Computed values

Calculations on rhombohedral ordered Mg<sub>2</sub>Si<sub>0.5</sub>Ge<sub>0.5</sub> (space group R-3m, no. 166) ((0001)-plane biaxial strain: +1.6%) with DFT-LDA (remark: doubtful) yield a min. optical phonon freq. at Γ (imag. as negative) of 87.47 cm-1.
Calculations on rhombohedral Bi1 Sb1 (space group R3m, no. 160) (under uniaxial strain of +3% in the [0001] direction) with DFT-LDA yield a length of lattice vector a of 4.363 Å, a unit-cell parameter c of 11.57 Å, a volumetric mass density of 8.639 g cm⁻³, an average nearest-neighbour interatomic distance of 2.972 Å, a smallest first-neighbour distance of bismuth of 2.972 Å and a distance from Bi to its farthest first-shell neighbor of 3.397 Å. When unstrained Bi1 Sb1 (R-3m) is measured, the density is 8.392 g/cm³ (284.15 K, specific gravity of Bi-Sb alloy).
With GFN1-xTB (tight binding), we obtain for trigonal Al2 As3 In1 (space group P3m1, no. 156) ((0001)-plane biaxial strain: -2%) an E(ε) − E(0) of 6.033 meV/atom and a half-trace of the in-plane stress tensor (compression negative) of -2.115 GPa.
Calculations on CoAg2 (space group P-3m1) (on the lattice of CoCu2) with DFT (PBE) yield a net spin moment of 0.40 μ_B/atom.
Calculations on monoclinic S4 Tl2 Zn1 Zr1 (space group C2/m, no. 12) ((001)-plane biaxial strain: +1%) with PET-MAD-S 1.6 (machine-learned potential) yield an E(ε) − E(0) of 0.807 meV/atom and a half-trace of the in-plane stress tensor (compression negative) of 0.506 GPa.
With non-SCC DFTB (tight binding), we obtain for quartz (SiO<sub>2</sub>) (space group P3<sub>2</sub>21, no. 154) ((0001)-plane biaxial strain: -3%) a min. optical phonon freq. at Γ (imag. as negative) of 123.7 cm-1.
With MACE-MPA-0 (machine-learned potential), we obtain for monoclinic Al1 Fe1 O6 Sc2 (space group C2/m, no. 12) a mean atomic volume of 11.3 Å3/atom.
With DFT (PBEsol), we obtain for orthorhombic Hf1 Mo1 O8 Ti2 (space group C222, no. 21) a ΔH<sub>f</sub> of -2.89 eV per atom.
With RPBE+D3, we obtain for InGaSeTe (space group R3m) (-2.4% biaxial strain in the (0001) plane) an E(ε) − E(0) of 9.461 meV/atom and a half-trace of the in-plane stress tensor (compression negative) of -2.055 GPa.
Calculations on monoclinic La1 O6 Sc2 Y1 (space group Pm, no. 6) (under 3 GPa pressure) with DFT (PBE) (remark: doubtful) yield a directional harmonic mean hole mass ⟨1/m<sub>h</sub>*⟩⁻¹ of 2.295 mₑ.
Calculations on cubic Cl6 K2 Sn1 (space group Fm-3m, no. 225) with HSE06@PBE yield a calculated lowest direct bandgap of 3.623 eV.
Calculations on trigonal Al5 In1 N5 Sb1 (space group P3m1, no. 156) ((0001)-plane biaxial strain: -1%) with MACE-MPA-0 (machine-learned potential) yield a mean atomic volume of 13.8 Å3/atom.
With DFT (PBEsol), we obtain for tetragonal Co2 Ir1 Ni1 (space group P4/mmm, no. 123) (under 4 GPa pressure) a net spin moment of 1.05 μ_B/atom.
With DFT (PBEsol), we obtain for trigonal ordered Mg<sub>0.5</sub>Zn<sub>0.5</sub>O (space group P3m1, no. 156) a min. optical phonon freq. at Γ (imag. as negative) of 131.1 cm-1 and a direction-averaged optical dielectric constant of 3.802.
Calculations on cubic C1 Ge3 Si4 (space group P-43m, no. 215) ((001)-plane biaxial strain: -3%) with DFT (PBE) yield a N(E<sub>F</sub>) of 0.049 states/eV per atom.
Calculations on hexagonal Fe3 Mn3 Sc1 Sn6 (space group P6mm, no. 183) with SevenNet-0 (machine-learned potential) yield a Voigt–Reuss–Hill shear modulus of 36.05 GPa, a Young's modulus (Voigt–Reuss–Hill average) of 95.90 GPa, a second-order elastic constant C<sub>11</sub> of 143.6 GPa, a second-order elastic constant C<sub>12</sub> of 66.29 GPa, a second-order elastic constant C<sub>13</sub> of 59.61 GPa and a second-order elastic constant C<sub>33</sub> of 192.8 GPa.